DFT results

compound, symmetry, theory, result
ScCoNi, Imma, r²SCAN, states at the Fermi level per eV per atom of its element (Sc 3d) 0.41; states at the Fermi level per eV per atom of its element (Co 3d) 0.80; states at the Fermi level per eV per atom of its element (Ni 3d) 0.59
HfFeNi4, F-43m, r²SCAN, states at the Fermi level per eV per atom of its element (Hf 5d) 0.36; states at the Fermi level per eV per atom of its element (Fe 3d) 0.57; states at the Fermi level per eV per atom of its element (Ni 3d) 0.27
TaMn2Pt, P4/mmm, r²SCAN, states at the Fermi level per eV per atom of its element (Ta 5d) 0.38; states at the Fermi level per eV per atom of its element (Mn 3d) 0.51; states at the Fermi level per eV per atom of its element (Pt 5d) 0.14
MnPd8Bi2, Immm, r²SCAN, states at the Fermi level per eV per atom of its element (Mn 3d) 0.13; states at the Fermi level per eV per atom of its element (Pd 4d) 0.23; states at the Fermi level per eV per atom of its element (Bi 6s) 0.089; states at the Fermi level per eV per atom of its element (Bi 6p) 0.39
BaSn2Bi, Cmcm, r2SCAN+rVV10, states at the Fermi level per eV per atom of its element (Ba 5d) 0.17; states at the Fermi level per eV per atom of its element (Sn 5s) 0.048; states at the Fermi level per eV per atom of its element (Sn 5p) 0.31; states at the Fermi level per eV per atom of its element (Bi 6s) 0.032; states at the Fermi level per eV per atom of its element (Bi 6p) 0.32
Rh3B, Imm2, r²SCAN, states at the Fermi level per eV per atom of its element (Rh 4d) 1.35; states at the Fermi level per eV per atom of its element (B 2p) 0.097
Ca4ZrPd5, P4/mmm, r²SCAN, states at the Fermi level per eV per atom of its element (Ca 3d) 0.27; states at the Fermi level per eV per atom of its element (Zr 4d) 0.98; states at the Fermi level per eV per atom of its element (Pd 4d) 0.15
LaRuGe3, I4mm, r²SCAN, states at the Fermi level per eV per atom of its element (La 5d) 0.27; states at the Fermi level per eV per atom of its element (La 4f) 0.10; states at the Fermi level per eV per atom of its element (Ru 4d) 0.66; states at the Fermi level per eV per atom of its element (Ge 4s) 0.050; states at the Fermi level per eV per atom of its element (Ge 4p) 0.22